When W3CrB2 (Fmm2, #42) is calculated with DFT (r2SCAN), the unscreened Drude plasma frequency ħω_p is 4.00 eV, the minimum Drude plasma frequency over polarization directions is 3.66 eV, the solar energy absorption of an opaque layer is 42 %, the luminous transmittance T_lum for a 10 nm thin film is 19 %, the hyperbolic spectral bandwidth Δ(ħω) is 0.00 eV and the average imaginary part of the interband relative permittivity (800–2500 nm) is 42.
We ran r²SCAN+rVV10 on ScTe2 (Immm, #71) and found that its unscreened Drude plasma frequency ħω_p is 4.01 eV, its minimum Drude plasma frequency over polarization directions is 1.03 eV, its ħω of the lowest plasmon is 16.67 eV, its solar energy absorption of an opaque layer is 55 %, its luminous transmittance T_lum for a 10 nm thin film is 40 % and its hyperbolic spectral bandwidth Δ(ħω) is 1.37 eV.
We ran DFT (r2SCAN) on Sr3Rh2O7 (I4/mmm, #139) and found that its unscreened Drude plasma frequency ħω_p is 2.99 eV, its minimum Drude plasma frequency over polarization directions is 0.29 eV, its solar energy absorption of an opaque layer is 68 %, its luminous transmittance T_lum for a 10 nm thin film is 60 %, its hyperbolic spectral bandwidth Δ(ħω) is 0.68 eV and its average imaginary part of the interband relative permittivity (800–2500 nm) is 1.2.
When Mg6RhAg5 (Immm, #71) is calculated with DFT (r2SCAN), the unscreened Drude plasma frequency ħω_p is 6.46 eV, the minimum Drude plasma frequency over polarization directions is 5.85 eV, the ħω of the lowest plasmon is 8.67 eV, the plasmonic figure of merit −ε′/ε″ at 633 nm is 1.1, the solar energy absorption of an opaque layer is 21 % and the luminous transmittance T_lum for a 10 nm thin film is 30 %.
When SrCoGe2 (R-3m, #166) is calculated with DFT (r2SCAN), the unscreened Drude plasma frequency ħω_p is 4.20 eV, the minimum Drude plasma frequency over polarization directions is 2.91 eV, the ħω of the lowest plasmon is 14.50 eV, the plasmonic figure of merit −ε′/ε″ at 633 nm is 0.20, the solar energy absorption of an opaque layer is 51 % and the luminous transmittance T_lum for a 10 nm thin film is 47 %.
When Pu2SbTe (P4/mmm) is calculated with r²SCAN+rVV10, the unscreened Drude plasma frequency ħω_p is 1.78 eV, the minimum Drude plasma frequency over polarization directions is 1.40 eV, the ħω of the lowest plasmon is 12.75 eV, the solar energy absorption of an opaque layer is 64 %, the luminous transmittance T_lum for a 10 nm thin film is 44 % and the hyperbolic spectral bandwidth Δ(ħω) is 0.00 eV.
When YMgPdGa (F-43m, #216) is calculated with DFT (r2SCAN), the unscreened Drude plasma frequency ħω_p is 5.60 eV, the ħω of the lowest plasmon is 12.44 eV, the plasmonic figure of merit −ε′/ε″ at 633 nm is 0.48, the solar energy absorption of an opaque layer is 39 %, the luminous transmittance T_lum for a 10 nm thin film is 46 % and the average imaginary part of the interband relative permittivity (800–2500 nm) is 30.
We ran DFT (r2SCAN) on Cu6ZnIn (Pmm2) and found that its unscreened Drude plasma frequency ħω_p is 8.39 eV, its minimum Drude plasma frequency over polarization directions is 7.86 eV, its ħω of the lowest plasmon is 12.14 eV, its plasmonic figure of merit −ε′/ε″ at 633 nm is 3.5, its solar energy absorption of an opaque layer is 19 % and its luminous transmittance T_lum for a 10 nm thin film is 48 %.
When YVRu2 (P4/mmm, #123) is calculated with DFT (r2SCAN), the unscreened Drude plasma frequency ħω_p is 4.13 eV, the minimum Drude plasma frequency over polarization directions is 3.85 eV, the ħω of the lowest plasmon is 11.43 eV, the solar energy absorption of an opaque layer is 38 %, the luminous transmittance T_lum for a 10 nm thin film is 12 % and the hyperbolic spectral bandwidth Δ(ħω) is 0.00 eV.
We ran DFT (r2SCAN) on Y2CoAl4Ge2 (I4/mmm, #139) and found that its unscreened Drude plasma frequency ħω_p is 3.06 eV, its minimum Drude plasma frequency over polarization directions is 1.56 eV, its ħω of the lowest plasmon is 15.88 eV, its solar energy absorption of an opaque layer is 51 %, its luminous transmittance T_lum for a 10 nm thin film is 28 % and its hyperbolic spectral bandwidth Δ(ħω) is 0.16 eV.
We ran DFT (r2SCAN) on Ni2Au2In (Imma) and found that its unscreened Drude plasma frequency ħω_p is 4.94 eV, its minimum Drude plasma frequency over polarization directions is 4.44 eV, its plasmonic figure of merit −ε′/ε″ at 633 nm is 0.24, its solar energy absorption of an opaque layer is 37 %, its luminous transmittance T_lum for a 10 nm thin film is 28 % and its hyperbolic spectral bandwidth Δ(ħω) is 0.00 eV.
When Nb4VW5 (P4/mmm) is calculated with DFT (r2SCAN), the unscreened Drude plasma frequency ħω_p is 7.61 eV, the minimum Drude plasma frequency over polarization directions is 6.91 eV, the ħω of the lowest plasmon is 14.53 eV, the plasmonic figure of merit −ε′/ε″ at 633 nm is 0.18, the solar energy absorption of an opaque layer is 33 % and the luminous transmittance T_lum for a 10 nm thin film is 20 %.
When Sc2Nb3Ge3 (Amm2, #38) is calculated with DFT (r2SCAN), the unscreened Drude plasma frequency ħω_p is 2.02 eV, the minimum Drude plasma frequency over polarization directions is 1.42 eV, the ħω of the lowest plasmon is 18.41 eV, the solar energy absorption of an opaque layer is 46 %, the luminous transmittance T_lum for a 10 nm thin film is 23 % and the hyperbolic spectral bandwidth Δ(ħω) is 0.00 eV.
We ran DFT (r2SCAN) on MnAgZn4 (P4/mmm, #123) and found that its unscreened Drude plasma frequency ħω_p is 6.53 eV, its minimum Drude plasma frequency over polarization directions is 6.20 eV, its ħω of the lowest plasmon is 12.07 eV, its plasmonic figure of merit −ε′/ε″ at 633 nm is 0.44, its solar energy absorption of an opaque layer is 28 % and its luminous transmittance T_lum for a 10 nm thin film is 19 %.
We ran DFT (r2SCAN) on La3Au2Ga9 (Immm) and found that its unscreened Drude plasma frequency ħω_p is 3.89 eV, its minimum Drude plasma frequency over polarization directions is 3.34 eV, its ħω of the lowest plasmon is 13.53 eV, its plasmonic figure of merit −ε′/ε″ at 633 nm is 0.09, its solar energy absorption of an opaque layer is 37 % and its luminous transmittance T_lum for a 10 nm thin film is 17 %.
We ran DFT (r2SCAN) on Cu15InAl4 (P4/mmm, #123) and found that its unscreened Drude plasma frequency ħω_p is 8.11 eV, its minimum Drude plasma frequency over polarization directions is 7.48 eV, its ħω of the lowest plasmon is 15.28 eV, its plasmonic figure of merit −ε′/ε″ at 633 nm is 3.3, its solar energy absorption of an opaque layer is 21 % and its luminous transmittance T_lum for a 10 nm thin film is 47 %.
When Tb4Ni13C4 (Cmmm) is calculated with DFT (r2SCAN), the unscreened Drude plasma frequency ħω_p is 2.09 eV, the minimum Drude plasma frequency over polarization directions is 1.88 eV, the ħω of the lowest plasmon is 13.91 eV, the plasmonic figure of merit −ε′/ε″ at 633 nm is 0.07, the solar energy absorption of an opaque layer is 44 % and the luminous transmittance T_lum for a 10 nm thin film is 27 %.
When La2NiAg (P4/mmm, #123) is calculated with DFT (r2SCAN), the unscreened Drude plasma frequency ħω_p is 4.83 eV, the minimum Drude plasma frequency over polarization directions is 4.61 eV, the ħω of the lowest plasmon is 11.03 eV, the plasmonic figure of merit −ε′/ε″ at 633 nm is 0.07, the solar energy absorption of an opaque layer is 43 % and the luminous transmittance T_lum for a 10 nm thin film is 27 %.
When RhIrGe4 (C2/c, #15) is calculated with DFT (r2SCAN), the unscreened Drude plasma frequency ħω_p is 5.67 eV, the minimum Drude plasma frequency over polarization directions is 5.62 eV, the ħω of the lowest plasmon is 20.37 eV, the plasmonic figure of merit −ε′/ε″ at 633 nm is 0.57, the solar energy absorption of an opaque layer is 35 % and the luminous transmittance T_lum for a 10 nm thin film is 32 %.
We ran DFT (r2SCAN) on MgIrPdGa (Pmmm, #47) and found that its unscreened Drude plasma frequency ħω_p is 5.71 eV, its minimum Drude plasma frequency over polarization directions is 4.73 eV, its ħω of the lowest plasmon is 19.10 eV, its plasmonic figure of merit −ε′/ε″ at 633 nm is 0.24, its solar energy absorption of an opaque layer is 40 % and its luminous transmittance T_lum for a 10 nm thin film is 32 %.
When BaGe (Cmcm, #63) is calculated with DFT (r2SCAN), the unscreened Drude plasma frequency ħω_p is 1.84 eV, the minimum Drude plasma frequency over polarization directions is 0.84 eV, the ħω of the lowest plasmon is 9.36 eV, the solar energy absorption of an opaque layer is 60 %, the luminous transmittance T_lum for a 10 nm thin film is 33 % and the hyperbolic spectral bandwidth Δ(ħω) is 0.00 eV.
We ran DFT (r2SCAN) on ZrRuAl (Pnma, #62) and found that its unscreened Drude plasma frequency ħω_p is 3.50 eV, its minimum Drude plasma frequency over polarization directions is 2.02 eV, its ħω of the lowest plasmon is 17.93 eV, its solar energy absorption of an opaque layer is 40 %, its luminous transmittance T_lum for a 10 nm thin film is 18 % and its hyperbolic spectral bandwidth Δ(ħω) is 0.00 eV.
We ran DFT (r2SCAN) on ScMnRh2 (P4/mmm, #123) and found that its unscreened Drude plasma frequency ħω_p is 4.92 eV, its ħω of the lowest plasmon is 10.00 eV, its plasmonic figure of merit −ε′/ε″ at 633 nm is 0.10, its solar energy absorption of an opaque layer is 44 %, its luminous transmittance T_lum for a 10 nm thin film is 31 % and its hyperbolic spectral bandwidth Δ(ħω) is 0.00 eV.
When ZrPd7Ga2 (I4/mmm, #139) is calculated with DFT (r2SCAN), the unscreened Drude plasma frequency ħω_p is 3.37 eV, the minimum Drude plasma frequency over polarization directions is 2.38 eV, the solar energy absorption of an opaque layer is 42 %, the luminous transmittance T_lum for a 10 nm thin film is 15 %, the hyperbolic spectral bandwidth Δ(ħω) is 0.00 eV and the average imaginary part of the interband relative permittivity (800–2500 nm) is 27.